Computed values

## UO2H2 (space group R-3m)
TASK results
remark: doubtful
harmonic mean of the directional hole effective masses: 0.774 m0

## Cs2BaPb2Te4 (space group C2/m), +1.2% shear strain between [001] and [010]
DFT-LDA results
remark: doubtful
harmonic mean of the directional hole effective masses: 0.905 m0

## open-framework Si (Si24), -0.8% uniaxial strain along [001]
DFT-LDA results
harmonic mean of the directional hole effective masses: 0.297 m0
experimental value: unstrained Si (phase not stated): hole mass = 0.16 m_e (lowest hole mass)

## AgGaOS (space group P21/c)
DFT (PBEsol) results
harmonic mean of the directional hole effective masses: 0.994 m0
median photon energy of the optical transitions: 5.442 eV

## MgZn4STe4 (space group I-4m2), +4.5% uniaxial strain along [110], other dimensions held
DFT (PBEsol) results
harmonic mean of the directional hole effective masses: 0.230 m0
strain energy: 11.05 meV per atom
longitudinal stress in uniaxial tension (+) or compression (−): 2.971 GPa

## HgCl (space group I4/mmm)
rev-vdW-DF2 results
harmonic mean of the directional hole effective masses: 1.198 m0

## Mg3Be4STe6 (space group R3m)
DFT (PBEsol) results
harmonic mean of the directional hole effective masses: 0.470 m0

## NaTaO3 (space group Pm-3m), on the lattice of NaUO3
HISS results
remark: doubtful
harmonic mean of the directional hole effective masses: 1.568 m0

## InAl6P2As5 (space group Imm2), on the lattice of GaAl6P2As5
r2SCAN meta-GGA results
harmonic mean of the directional hole effective masses: 0.338 m0

## ScNbO4 (space group I41/a)
r2SCAN meta-GGA results
harmonic mean of the directional hole effective masses: 1.848 m0
energy relative to the P-4m2 phase: -110.8 meV per atom

## SrMnWO6 (space group P312)
r2SCAN+rVV10 results
harmonic mean of the directional hole effective masses: 1.828 m0
largest atomic spin magnetic moment: 2.637 μ_B

## YTaN2O (space group Pmc21), at 5 GPa
r2SCAN meta-GGA results
harmonic mean of the directional hole effective masses: 1.139 m0

## BaCdAsF (space group P4/nmm), +1.5% uniaxial strain along [001]
r2SCAN meta-GGA results
harmonic mean of the directional hole effective masses: 0.423 m0

## BaSrHf2O6 (space group Fm-3m)
DFT (PBEsol) results
remark: doubtful
harmonic mean of the directional hole effective masses: 1.214 m0

## C2F6Hg2O6S2 (space group P-1), at 1.5 GPa
rVV10 results
remark: doubtful
harmonic mean of the directional hole effective masses: 4.703 m0

## BaCdSn2O6 (space group R32)
DFT (PBEsol) results
remark: doubtful
harmonic mean of the directional hole effective masses: 3.068 m0

## Sr4Ca2SnGeSe8 (space group C2/m), +1.2% shear strain between [001] and [010]
r2SCAN meta-GGA results
remark: doubtful
harmonic mean of the directional hole effective masses: 0.780 m0

## Ca4As2HBr (space group R-3m)
DFT (PBEsol) results
harmonic mean of the directional hole effective masses: 0.692 m0
GH: 17.75 GPa
polycrystalline Young's modulus (Hill): 44.89 GPa
elastic stiffness coefficient c11: 68.38 GPa
elastic stiffness coefficient c12: 27.91 GPa

## NaLiGeTeO6 (space group R3)
DFT (PBEsol) results
remark: doubtful
harmonic mean of the directional hole effective masses: 4.829 m0

## Ba4Hf3O10 (space group I4/mmm)
r2SCAN meta-GGA results
remark: doubtful
harmonic mean of the directional hole effective masses: 1.567 m0

## C10H8N2S2 (space group P21/c), at 3 GPa
rVV10 results
remark: doubtful
harmonic mean of the directional hole effective masses: 1.292 m0

## K2NiF4-type Sr2SnO4 (space group I4/mmm), at 3 GPa
mBJ results
harmonic mean of the directional hole effective masses: 1.701 m0
median photon energy of the optical transitions: 10.45 eV

## SnF4 (space group C2/c), at 2 GPa
r2SCAN+D3(BJ) results
remark: doubtful
harmonic mean of the directional hole effective masses: 2.556 m0

## cubic perovskite LiTaO3
DFT (PBEsol) results
remark: doubtful
harmonic mean of the directional hole effective masses: 1.683 m0

## CdPb4Te5 (space group I4/mmm)
r2SCAN meta-GGA results
remark: doubtful
harmonic mean of the directional hole effective masses: 0.170 m0

## C6H9BrN2Se2 (space group C2/c), on the lattice of C6H9BrN2S2
r2SCAN+D3(BJ) results
remark: doubtful: the cell isn't fully relaxed
harmonic mean of the directional hole effective masses: 2.579 m0

## ZnMoO4 (space group I41/a)
vdW-DF3-opt1 results
harmonic mean of the directional hole effective masses: 3.138 m0

## Bi2Te2ICl (space group P3m1)
r2SCAN-L results
harmonic mean of the directional hole effective masses: 1.301 m0

## In2Al4As5Sb (space group P3m1)
r2SCAN meta-GGA results
harmonic mean of the directional hole effective masses: 0.265 m0

## Pd4Te3SeBr8 (space group Cm), on the lattice of Pd4Te3SeI8
rev-vdW-DF2 results
harmonic mean of the directional hole effective masses: 1.752 m0

## AgAlS2 (space group P3m1)
r2SCAN meta-GGA results
harmonic mean of the directional hole effective masses: 0.727 m0

## Mo2SnS6 (space group P3m1)
TASK results
remark: doubtful: the gap is so narrow that the bands may be inverted
harmonic mean of the directional hole effective masses: 0.656 m0